Computed values

With PBE0-D3(BJ)//ωB97X-D3(BJ), we obtain for the gas-phase dissociative ionization e⁻ + AcOH → OAc + H⁺ + 2 e⁻ (parent molecule: acetic acid) a thermochemical threshold energy at 0 K of 18.06 eV.
With CCSD(T)//ωB97X-D3(BJ), we obtain for the gas-phase dissociative electron attachment e⁻ + AsH(OMe) → As(OMe) + H⁻ (remark: not checked against measurements) a thermochemical threshold energy at 0 K of 2.10 eV.
With ωB97M-V//ωB97X-D3(BJ), we obtain for dissociative electron attachment to gas-phase CaF₂ yielding F⁻ and CaF (remark: not checked against measurements) a thermochemical threshold energy at 0 K of 2.71 eV.
Calculations on the gas-phase reaction e + MoH₂Cl₃ → MoHCl₃ + H⁺ + 2e with r2SCAN-D4//ωB97X-D3(BJ) (remark: not checked against measurements) yield a thermochemical threshold energy at 0 K of 15.50 eV.
With ωB97M-V//ωB97X-D3(BJ), we obtain for the gas-phase dissociative electron attachment e⁻ + As(vinyl)2 → As(vinyl) + C2H3⁻ (remark: not checked against measurements) a thermochemical threshold energy at 0 K of 2.38 eV.
With CCSD(T)//ωB97X-D3(BJ), we obtain for the gas-phase ion-pair formation e⁻ + Ru(CO)2(CNMe) → Ru(CO)2⁺ + CNMe⁻ (as loosely held pieces) + e⁻ (CNMe: methyl isocyanide) (remark: not checked against measurements) a thermochemical threshold energy at 0 K of 9.68 eV.
Calculations on the gas-phase electron-impact dissociative ionization VS + e⁻ → S⁺ + V + 2e⁻ with CCSD(T)//ωB97X-D3(BJ) (remark: not checked against measurements; some of this molecule's thresholds have a large triples correction; a ground state's spin is unsure) yield a thermochemical threshold energy at 0 K of 14.59 eV.
Calculations on dissociative electron attachment to gas-phase Ir(allyl) yielding allyl⁻ and Ir with CCSD(T)//ωB97X-D3(BJ) (remark: not checked against measurements; some of this molecule's thresholds have a large triples correction; includes a large, rough spin-orbit shift) yield a thermochemical threshold energy at 0 K of 2.80 eV.
Calculations on the electron-induced heterolytic cleavage HfFCl₂ → HfCl₂⁺ + F⁻ in the gas phase with r2SCAN-D4//ωB97X-D3(BJ) (remark: not checked against measurements) yield a thermochemical threshold energy at 0 K of 11.08 eV.
With r2SCAN-D4//ωB97X-D3(BJ), we obtain for the gas-phase dissociative ionization e⁻ + SeCl2 → SeCl⁺ + Cl + 2 e⁻ (remark: not checked against measurements) a thermochemical threshold energy at 0 K of 11.75 eV.
With B2GP-PLYP-D3(BJ)//ωB97X-D3(BJ), we obtain for the gas-phase dissociative ionization e⁻ + PdO(OH) → PdO + OH⁺ + 2 e⁻ (remark: not checked against measurements) a thermochemical threshold energy at 0 K of 15.62 eV.
With ωB97M-V//ωB97X-D3(BJ), we obtain for the gas-phase ion-pair formation e⁻ + NMe2Pr → CH3NCH2CH2CH3⁺ (rearranged) + CH3⁻ + e⁻ (parent molecule: N,N-dimethylpropylamine) (remark: not checked against measurements) a thermochemical threshold energy at 0 K of 8.28 eV.
Calculations on the gas-phase reaction e + CoH₂ → CoH + H⁺ + 2e with PBE0-D3(BJ)//ωB97X-D3(BJ) (remark: not checked against measurements) yield a thermochemical threshold energy at 0 K of 16.00 eV.
With r2SCAN-D4//ωB97X-D3(BJ), we obtain for the gas-phase dissociative electron attachment e⁻ + AlH2(iBu) → AlH(iBu)⁻ + H (remark: not checked against measurements) a thermochemical threshold energy at 0 K of 2.50 eV.
Calculations on the gas-phase dissociative ionization e⁻ + Si(O)H(OH) → Si(O)H + OH⁺ + 2 e⁻ with r2SCAN-D4//ωB97X-D3(BJ) (remark: not checked against measurements) yield a thermochemical threshold energy at 0 K of 18.20 eV.
With r2SCAN-D4//ωB97X-D3(BJ), we obtain for the gas-phase dissociative ionization e⁻ + SiEt2Cl → SiEtCl + C2H5⁺ + 2 e⁻ (remark: not checked against measurements) a thermochemical threshold energy at 0 K of 10.60 eV.
With B2GP-PLYP-D3(BJ)//ωB97X-D3(BJ), we obtain for the gas-phase dissociative ionization e⁻ + toluene → CH2Ph + H⁺ + 2 e⁻ (remark: this method's mean absolute error is over its lab check's limit; spin-contaminated) a thermochemical threshold energy at 0 K of 17.46 eV.
With ωB97M-V//ωB97X-D3(BJ), we obtain for the Al⁻ + CF₃ channel in DEA to Al(CF₃) in the gas phase (remark: not checked against measurements) a thermochemical threshold energy at 0 K of 2.89 eV.
Calculations on the gas-phase reaction e + SnI₄ → SnI₃ + I⁺ + 2e with CCSD(T)//ωB97X-D3(BJ) (remark: not checked against measurements) yield a thermochemical threshold energy at 0 K of 12.50 eV.
Calculations on the gas-phase ion-pair formation e⁻ + Si(OMe)3(O2CH) → Si(OMe)3⁺ + O2CH⁻ + e⁻ with PBE0-D3(BJ)//ωB97X-D3(BJ) (remark: not checked against measurements) yield a thermochemical threshold energy at 0 K of 8.04 eV.
With PBE0-D3(BJ)//ωB97X-D3(BJ), we obtain for the gas-phase dissociative ionization e⁻ + ZnEt(OSiH3) → Zn(OSiH3)⁺ + C2H5 + 2 e⁻ (remark: not checked against measurements) a thermochemical threshold energy at 0 K of 11.66 eV.
With ωB97M-V//ωB97X-D3(BJ), we obtain for the gas-phase dissociative ionization e⁻ + HfCpMe → HfCp + CH3⁺ + 2 e⁻ (remark: not checked against measurements; spin-contaminated) a thermochemical threshold energy at 0 K of 12.87 eV.
With ωB97M-V//ωB97X-D3(BJ), we obtain for the gas-phase dissociative ionization e⁻ + VF5 → VF4⁺ + F + 2 e⁻ (remark: not checked against measurements) a thermochemical threshold energy at 0 K of 13.12 eV.
Calculations on the electron-induced heterolytic cleavage IrF₂Cl₂ → IrF₂Cl⁺ + Cl⁻ in the gas phase with r2SCAN-D4//ωB97X-D3(BJ) (remark: not checked against measurements; a ground state's spin is unsure) yield a thermochemical threshold energy at 0 K of 9.52 eV.